Formula & System & Theory & Smallest bond length d(Ta–Ta) [Å] & Maximum bond distance r$_{max}$(Ta–Ta) [Å] & Interatomic distance of the Ta-N bond (substrate to adsorbate) [Å] \\
\hline
bare Ta(110) & surface Ta atom (bonded to 9 Ta, and to N of the adsorbate; 0.1 Å above the adsorbate-free surface's top heavy atom; one of 2 alike) beside adsorbed atomic N, coverage 0.81 per nm² & r2SCAN+rVV10 & 2.73 & 3.29 & 2.02 \\